Calculated properties

Within HSE06 on r2SCAN+rVV10 geometries, monolayer SnSiS2 in the SnS structure, Si and S on top, Sn and S at the bottom (relaxed from a polar start) (remark: not checked against measurements; another form is lower than the polar one) is found to have an in-plane 2D polarization of 535 pC/m, an electrostatic potential step (vacuum above minus below) of -1.165 V and an effective charge of a metal atom over its polar displacement of 3.9 e.